{"formula": "trigonal Cs₂PtC₂", "sg": "P3̄m1", "xc": "HSE06", "calculated smallest direct gap [eV]": 1.988}
{"formula": "monoclinic Sn₄S₂TeSe", "sg": "Pm", "case": "-2.4% (001) biaxial strain", "xc": "HSE06@PBE", "remark": "doubtful", "calculated smallest direct gap [eV]": 1.007}
{"formula": "Ga5P3As2", "sg": "R3m", "xc": "PW91", "calculated smallest direct gap [eV]": 0.947, "expt.": "GaP0.6As0.4 (alloy, F-43m): smallest direct gap 2.16 eV (polycrystal, 1e+17 carriers per cm³, 300 K, electroreflectance)"}
{"formula": "monoclinic HfTi₂O₆", "sg": "C2", "xc": "r2SCAN", "calculated smallest direct gap [eV]": 4.278}